Calculated properties

## Y2Co3Ge [R-3m], Sc substituting for Y, 1 in 8
r2SCAN results
substitution energy: -0.40 eV

## YPt6Ga [P4/mmm], Zn incorporated on the Ga sublattice (Zn_Ga), 1 in every 4 substituted
r2SCAN results
substitution energy: 0.32 eV

## ordered Fe3Ga0.5Al0.5 [P4/mmm], Ge incorporated on the Al sublattice (Ge_Al), 1 in every 4 substituted
r2SCAN-L results
remark: doubtful: it includes the strain energy of another functional's geometry
substitution energy: 0.50 eV

## Mg2TiIr5B2 [P4/mbm], Zr substituting for Ti, 1 in 4
r2SCAN+SOC results
remark: doubtful: it includes the strain energy of another functional's geometry
substitution energy: 0.88 eV

## Sr3Ga2As4 [C2/m], Zn substituting for Ga, 1 in 6
AM05 results
remark: doubtful: it includes the strain energy of another functional's geometry
substitution energy: 0.22 eV

## NiSi [Pmmn], Mn incorporated on the Si sublattice (Mn_Si), 1 in every 16 substituted
HSE06 results
remark: doubtful: it relaxed to a cell whose proportions differ from the given one's by over 8%
substitution energy: 0.52 eV

## Y2Pd5Si2 [P4/mmm], Ge incorporated on the Si sublattice (Ge_Si), 1 in every 8 substituted
HSE06 results
substitution energy: 0.40 eV

## thortveitite-type Sc2Ge2O7, Sn incorporated on the Ge sublattice (Sn_Ge), 1 in every 6 substituted
HSE06 results
substitution energy: 1.25 eV

## Ba4ScBi3O12 [Im-3m], Fe incorporated on the Bi sublattice (Fe_Bi), 1 in every 6 substituted
HSE06 results
substitution energy: -2.50 eV

## CdIn2O4 [I4_1/amd], Ta incorporated on the In sublattice (Ta_In), 1 in every 8 substituted
AM05 results
remark: doubtful: it includes the strain energy of another functional's geometry
substitution energy: -2.36 eV

## 2H-WSe2, Sn incorporated on the Se sublattice (Sn_Se), 1 in every 16 substituted
r2SCAN+D3(BJ) results
substitution energy: 3.31 eV

## V2Al3 [P4/m], In incorporated on the Al sublattice (In_Al) (next to 6 Al and 6 V), 1 in every 18 substituted
mBEEF results
remark: doubtful: it includes the strain energy of another functional's geometry
substitution energy: 0.96 eV

## Pt5SnSb [P4/mmm], Si incorporated on the Sb sublattice (Si_Sb), 1 in every 4 substituted
r2SCAN-L results
remark: doubtful: it includes the strain energy of another functional's geometry
substitution energy: -0.78 eV

## AlB2PAs2 [Imm2], S substituting for As, 1 in 18
PBEsol results
substitution energy: 0.72 eV

## NbWSi2C4 [P3m1], N substituting for C (next to 1 Si and 3 W), 1 in 16
TM results
remark: doubtful: it includes the strain energy of another functional's geometry
substitution energy: -1.61 eV

## kesterite-type Cu2ZnSnSe4, S incorporated on the Se sublattice (S_Se), 1 in every 20 substituted
r2SCAN+D3(BJ) results
substitution energy: -0.32 eV

## AgCuHgSiSe4 [I-4], Cd incorporated on the Hg sublattice (Cd_Hg), 1 in every 4 substituted
PBEsol results
substitution energy: -0.68 eV

## PbS [P2_1/m], Al incorporated on the Pb sublattice (Al_Pb) (6-fold site), 1 in every 16 substituted
r2SCAN+rVV10 results
substitution energy: -0.30 eV

## Sn4Si4CGe7 [P1], In incorporated on the Si sublattice (In_Si) (site 4 of 4), 1 in every 8 substituted
PBEsol results
substitution energy: 0.46 eV

## Ru2FeAl [R-3m], Mn incorporated on the Ru sublattice (Mn_Ru), 1 in every 16 substituted
PET-OMat-S (machine-learned potential) results
substitution energy: 0.49 eV

## InSiTe3 [P-31m], Mg incorporated on the In sublattice (Mg_In), 1 in every 6 substituted
TM results
remark: doubtful: it includes the strain energy of another functional's geometry
substitution energy: -0.55 eV

## chalcopyrite MgSiAs2, Ca incorporated on the Mg sublattice (Ca_Mg), 1 in every 16 substituted
PET-OMat-S (machine-learned potential) results
substitution energy: -0.39 eV

## Fe13Ge3 [Pm-3m], Au incorporated on the Ge sublattice (Au_Ge), 1 in every 6 substituted
r2SCAN results
substitution energy: 0.74 eV

## FrZnAs [P-6m2], Ga substituting for Zn, 1 in 12
r2SCAN+rVV10 results
substitution energy: 0.67 eV

## Sr5MgZn2 [Fmmm], Zr incorporated on the Sr sublattice (Zr_Sr) (9-fold site), 1 in every 20 substituted
PET-MAD-S 1.6 (machine-learned potential) results
substitution energy: 1.54 eV

## ZrSn4S2Se8 [P3m1], Te incorporated on the Se sublattice (Te_Se) (site 5 of 8), 1 in every 24 substituted
PET-OMat-S+D3(BJ) (machine-learned potential) results
substitution energy: 0.54 eV

## Ba3MnSb2O9 [P-3m1], Mo incorporated on the Sb sublattice (Mo_Sb), 1 in every 4 substituted
r2SCAN results
substitution energy: -1.78 eV

## chalcopyrite CdSiAs2, S incorporated on the As sublattice (S_As), 1 in every 16 substituted
PET-OMat-S (machine-learned potential) results
substitution energy: -0.09 eV

## CrRh2Sb [I4/mmm], Mn incorporated on the Cr sublattice (Mn_Cr), 1 in every 8 substituted
r2SCAN results
substitution energy: -0.51 eV

## Ti3V2CrC6 [C2/m], Hf incorporated on the Ti sublattice (Hf_Ti) (site 1 of 2), 1 in every 6 substituted
MS0 results
remark: doubtful: it includes the strain energy of another functional's geometry
substitution energy: -0.53 eV

## cubic Laves phase ZrCr2, Y incorporated on the Zr sublattice (Y_Zr), 1 in every 8 substituted
r2SCAN results
substitution energy: 1.68 eV

## 2H-ZnS, Ta incorporated on the Zn sublattice (Ta_Zn), 1 in every 18 substituted
PBEsol results
substitution energy: 3.48 eV